First-principles data

Compound & Space group & Theory & Calculated smallest direct gap [eV] \\
\hline
NaAs & P2$_1$/c & r2SCAN meta-GGA & 0.94 \\
Zr$_2$SrN$_2$Br$_4$ & P2$_1$/m & HSE06 hybrid DFT & 2.76 \\